Calculated properties

At the HSE06 on r2SCAN geometries level, a Zn atom (bonded to 4 O at 1.91 to 2.03 Å) in low-density a-InGaZnO4 (ρ = 4.75 g/cm³) (defect-free, quenched sample 7) (remark: such values missed their lab check; a learned potential made the glass) shows a ⁶⁷Zn NMR quadrupolar coupling parameter C_Q of 31.1 MHz.